Formula, Symmetry, System, Method, Remark, Result
clean Si(100)-p(2×2) with buckled dimers, -, "band of the antisymmetric deformation of CH3 bonded to N (mixed with the antisymmetric deformation of CH3 bonded to C; scissor of CH2 bonded to C and N; 10 modes per cell) at the reacting site after the step Hf(NEtMe)4 → Hf(NEtMe)3* + NEtMe*, simulation cell of 1.2 nm²", r²SCAN+rVV10, the product may have lower forms, "harmonic wavenumber of the lowest mode in the band 1425 1/cm; maximum harmonic wavenumber among the band's modes 1500 1/cm; vibrational wavenumber (harmonic, probing field normal to the surface) 1454 1/cm; harmonic wavenumber ν̃ probed by an in-plane electric field 1461 1/cm"
bare Cu(111) slab, -, "reaction Ru(EtCp)2 → C14H17Ru* + H* (by C-H scission; Ru(EtCp)2 = bis(ethylcyclopentadienyl)ruthenium) at a full inhibitor layer of ethanethiol (bound by EtSH → C2H5S* + ½ H2; 6.1 per nm²), less one molecule per cell,, supercell area of 1.48 nm²", r²SCAN+rVV10, -, reacting C···H separation at the transition state 1.85 Å; reacting H···Cu separation at the transition state 1.74 Å; reacting C···Cu separation at the transition state 2.15 Å
gaseous WO2Me⁻, -, anion of: methyldioxotungsten, ωB97M-V//ωB97X-D3(BJ), -, multiplicity of the most stable spin state 1
gas-phase dissociation Ge(CH2Ph)Cl3 → GeCl3 + CH2Ph, -, -, ωB97M-V//ωB97X-D3(BJ), not checked against measurements, bond dissociation energy at 0 K 2.85 eV
gaseous P(O)H⁺, -, "doublet, cation of: hydridooxophosphorus", ωB97X-D3(BJ), -, vibrational zero-point energy 0.237 eV
bare W(110) slab, -, "reaction AlMe3 → AlMe2* + Me* (AlMe3 = trimethylaluminium) at a full inhibitor layer of (dimethylamino)trimethylsilane (bound by SiMe3(NMe2) → SiC5H14N* + ½ H2; 2.0 per nm²), supercell area of 1.48 nm²", optB88-vdW//r²SCAN+rVV10, not checked against measurements, "final-state energy with products adsorbed, relative to reactants at infinite separation -1.28 eV"
3C-carborundum, -, "La(Si), q = -1", DFT (r2SCAN), -, La displacement from the ideal lattice site 0.00 Å
gaseous FeI(CO)3, -, name: tricarbonyliodoiron, B2GP-PLYP-D3(BJ)//ωB97X-D3(BJ), not checked against measurements; a ground state's spin is unsure, vertical ionization energy 8.91 eV; IE_ad 8.51 eV
h-boron nitride, -, "Ir(B), at the chemical-potential limit giving the lowest formation energy, Δμ(Ir) = 0 eV, Δμ(B) = -1.77 eV (elemental references)", r²SCAN+rVV10 with HSE06 band edges, not converged with the cell's size; an unsure finite-size correction; not checked against measurements, E_form at the VBM (q = +2) 4.66 eV; E_form at the VBM (q = -3) 20.18 eV
Si-terminated MnP-type RhSi(011) with one Si atom replaced by Mo at a depth of 1.4 Å, -, unit cell with b < a < c, RPBE on rescaled rev-vdW-DF2 geometries, "the same calculation in rev-vdW-DF2 missed its lab check on pure metals; a whole plane shifted sideways, so it may depend on the slab's size", E_f(Mo_Si) with respect to solid Mo and Si 3.08 eV
free-standing wurtzite (P6_3mc) ZnO(112̄0) slab with 10 cation layers, -, after adsorption of 1 NH₃ per 29 Å² on each of the two surfaces, LDA on r²SCAN+rVV10 geometries, not checked against measurements, "surface formation energy (mean of both faces, relative to the crystal and free NH3 at 0 K) 0.24 J/m2; total energy minus the energies of bulk wurtzite (B4, P63mc) and isolated NH₃ at 0 K 43.0 meV per cation; reaction energy per NH₃ taken up by the bare film (negative if exothermic) -1.784 eV"
Hf(NMe2)4 adsorbed on amorphous HfO2 with 6.7 OH per nm², -, "coverage 0.84 per nm², intact", RPA+rSE@PBEsol//r²SCAN+rVV10, "not checked against measurements; one small patch, and a learned potential made the glass; at best metastable, as a reacted form is lower in r2SCAN+rVV10; a bond of the surface opens", "E_slab+ads − E_slab − E_ads,free -2.27 eV"
β-trisilicon tetranitride, #176, "Mg(Si)-O(N) pair, charge +1, spin 1, on the N site with 3 Si at a mean 1.74 Å, about C1 symmetry, nucleus: N with 2 Si at 1.73 to 1.74 Å and 1 Mg at 2.01 Å, 3.09 Å from the atom with the most spin", hybrid DFT (HSE06), -, N_p↑ − N_p↓ in the atom's PAW sphere 0.458 electrons
amorphous In-Ga-Zn-O (In:Ga:Zn = 1:1:2), -, "Zn atom (bonded to 4 O; 3.90 Å from the defect) at an O vacancy (charge 0; the missing O was bonded to 1 Ga and 3 Zn; nearest metals Ga at 1.4 Å, Zn at 1.7 Å, Zn at 2.0 Å, Zn at 2.2 Å and In at 2.9 Å)", HSE06 on r²SCAN geometries, "such values missed their lab check; a learned potential made the glass; the sign means little, as η is near 1", ⁶⁷Zn C_Q -21.4 MHz
Ta-N bond-breaking reaction in wet etching of an oxidized tantalum nitride surface (modeled as the cluster TaO(OH)₂-NHTaO(OH)₂) by aqueous OH⁻, -, "3 extra explicit H2O, [etchant] = 1 M, hydrolysis pathway", PBE0-D3(BJ)/SMD//B3LYP-D4, "this method missed its lab check; the change with temperature is unreliable; the metal has fewer neighbors than in many solids, so may react far more easily than its film; the metal may hold too few waters; ωB97M-V's barriers on metals are below measured ones; forms with a further bridge, which can be much lower, were left out", per-bond log10 TST rate (rate in s⁻¹) for 1 M etchant at T = 80 °C 8.3
atomic F adsorbed on Al/Ir-terminated IrAl(110), -, -, detailed balance with unit sticking on r²SCAN+rVV10//rev-vdW-DF2, the same calculation in rev-vdW-DF2 missed its lab check on binding energies, log10 of the desorption rate constant in s⁻¹ at 200 °C -30.8; log10 of the desorption rate constant in s⁻¹ at 300 °C -23.0; log10 of the desorption rate constant in s⁻¹ at 400 °C -17.5
amorphous In-Zn-O with In:Zn = 5:1, -, "O atom (bonded to 4 In at 2.13 to 2.27 Å), sample 1, generated by quenching, no defect introduced", LAK on r²SCAN geometries, such values missed their lab check; a learned potential made the glass, oxygen-17 quadrupolar coupling C_Q 4.38 MHz
reaction Al(acac)(CH3)* → Al(acac)* + CH3* on Al-terminated RuAl(100), -, acac: acetylacetonate, rev-vdW-DF2, this method missed its lab check, barrier height from the adsorbed reactant to the transition state 1.64 eV
"BSG (Si₃₀B₈O₇₂, B:Si = 4:15)", -, "reaction B-O + H2O → B-OH + H-O of one molecule with one B-O bond, at a single typical bond 1.36 Å long, where the attacked boron has 3 B–O bonds and the leaving oxygen has 1 O–B and 1 O–Si bonds 125° apart", transition-state theory on r²SCAN+rVV10, not checked against measurements; the glass is a bond-switching model; no tunnelling or back reaction, "log₁₀(k_0/s⁻¹) at 900 °C, with the zero-point term absorbed into the prefactor k_0 13.2"
"P42/nmc tetragonal ZrO₂, Sc on 6.25% of cation sites, compensating O vacancies on 1.56% of O sites", -, "film constrained in plane to the (111) net of the polar phase, biaxially strained by -3%, own lowest-energy orientation, alloy modeled by one Zr₃₀Sc₂O₆₃ SQS", DFT (r2SCAN), "the same calculation in r2SCAN+rVV10 missed its lab check; the tetragonal cell is distorted, and is tetragonal only on average", total energy relative to the ferroelectric orthorhombic (Pca2_1) film -48.1 meV per formula unit
amorphous InGaZnO4, -, "O atom (bonded to 1 In, 1 Ga and 2 Zn; 2.77 Å from the defect) at an O vacancy holding one H (charge +1; as H on metal; the missing O was bonded to 1 In, 1 Ga and 2 Zn; nearest metals Ga at 1.9 Å, In at 2.3 Å, Zn at 2.6 Å, Zn at 3.1 Å and In at 3.6 Å)", LAK on r²SCAN geometries, such values missed their lab check; a learned potential made the glass; includes a lasting rearrangement of the glass, oxygen-17 quadrupolar coupling C_Q -2.55 MHz
amorphous Ga-Zn-O with Ga:Zn = 5:1, -, "Ga atom (neighbours O at 1.84, 1.86, 1.86 and 1.87 Å; nearest metal Zn at 2.82 Å; 5.17 Å from the defect) at an O vacancy holding one H (charge 0; as H on metal; the missing O was bonded to 3 Ga; nearest metals Ga at 1.7 Å, Ga at 2.2 Å, Ga at 2.4 Å, Ga at 3.1 Å and Zn at 3.5 Å)", HSE06 on r²SCAN geometries, a learned potential made the glass; this form is never the stable one in HSE06, local s spin magnetization inside the PAW sphere 0.005 electrons; n_p↑ − n_p↓ within the atomic PAW sphere 0.004 electrons; d spin density integrated over the atom's PAW sphere 0.001 electrons
H₃PO₄-induced splitting of In(OH)₂(H₂O)-NHIn(OH)₂(H₂O) (InN model cluster) at its In–N bond under aqueous conditions, -, "explicit solvation by 3 further H2O, 1 mol dm⁻³ etchant, mechanism in which the metal first coordinates the new ligand", PBE0-D3(BJ)/SMD//B3LYP-D4, "this method missed its lab check; the metal has fewer neighbors than in many solids, so may react far more easily than its film; the metal may hold too few waters; ωB97M-V's barriers on metals are below measured ones; forms with a further bridge, which can be much lower, were left out", largest free energy barrier at 25 °C measured from the reactants or any preceding minimum 72.7 kJ mol⁻¹; per-bond log10 TST rate (rate in s⁻¹) for 1 M etchant at T = 25 °C 0.1
"V_O defect in the interface region of a-SiO₂ on a-InGaZnO₄, interface model 2", -, "2.3 Å into the amorphous InGaZnO4 from interface 1, total charge 0, reaction: the O vacancy + H2 → 2 H on its cations", HISS, one path at one site in one model; not checked against measurements, activation barrier in the forward direction 1.02 eV; E_TS − E_FS 1.92 eV; reaction energy -0.90 eV